Formula & Symmetry & Theory & Bulk modulus [GPa] \\
\hline
W$_{2}$VC$_{2}$ & Immm & SevenNet-l3i5 (machine-learned potential) & 267 \\
ScCsTe$_{2}$ & P6$_{3}$/mmc & PET-MAD-S 1.6 (machine-learned potential) & 31 \\
InZnTi$_{4}$P$_{2}$ & P-6m2 & MACE-MPA-0 (machine-learned potential) & 103 \\
Cs2Te5 & C2/m & PET-OMat-S (machine-learned potential) & 10 \\
BaNbAuAs2 & I-4m2 & MACE-MPA-0 (machine-learned potential) & 60 \\
Al$_{4}$Cu$_{3}$W & Cmmm & DFT (PBEsol) & 150 \\
La2Cu4Zn3Hg & C222 & DFT (PBEsol) & 86 \\
Nb3HfCN3 & I4mm & DFT (PBEsol) & 313 \\
GaZn$_{2}$Au & P4/mmm & HISS & 93 \\
Hf4CN3 & I4/mmm & DFT (PBEsol) & 275 \\
In5NAs4 & R3m & PET-OMAD-S (machine-learned potential) & 60 \\
Ta$_{2}$Hf$_{2}$C$_{3}$ & I4/mmm & DFT (PBEsol) & 252 \\
Na$_{3}$Fr$_{2}$I$_{2}$Br$_{3}$ & C2/m & PET-MAD-S 1.6 (machine-learned potential) & 14 \\
TiPtPd2 & P4/mmm & DFT (PBEsol) & 228 \\
Fe$_{2}$NbZr & P4/mmm & DFT (PBEsol) & 189 \\
AlGaP$_{2}$ & P3m1 & DFT (PBEsol) & 86 \\
AuPdPtLa & Pmmm & DFT (PBEsol) & 137 \\
AlCuRu & P-3m1 & SevenNet-0 (machine-learned potential) & 170 \\
GaKCs$_{3}$I$_{5}$ & P1 & DFT (PBEsol) & 10 \\
BiTa$_{2}$K$_{3}$O$_{9}$ & P-3m1 & MACE-MPA-0 (machine-learned potential) & 141 \\
PbNi$_{2}$Sc & Fm-3m & SevenNet-l3i5 (machine-learned potential) & 99 \\
Al$_{3}$PBiSb & P3m1 & hybrid DFT (HSE06) & 60 \\
MgBaTe$_{2}$ & R-3m & PET-MAD-S 1.6 (machine-learned potential) & 41 \\
Pd$_{2}$Co$_{2}$Sr$_{3}$BaN$_{2}$ & Fmmm & DFT (PBEsol) & 75 \\
In$_{4}$GaP$_{2}$As$_{3}$ & I-4m2 & DFT (PBEsol) & 62 \\
Mo$_{2}$V & I4/mmm & DFT (PBEsol) & 255 \\
LiO8 & P-1 & rVV10 & 37 \\
Sr$_{4}$SeSBr$_{4}$ & C2/m & optB88-vdW & 24 \\
Zn5OSe4 & I-4m2 & DFT (PBEsol) & 75 \\
LaSH & P6$_{3}$/mmc & DFT (PBEsol) & 87 \\
SnAs$_{2}$Te$_{4}$ & R-3m & optB88-vdW & 35 \\
Sr2NaLaIr & P4/mmm & PET-MAD-S 1.6 (machine-learned potential) & 32 \\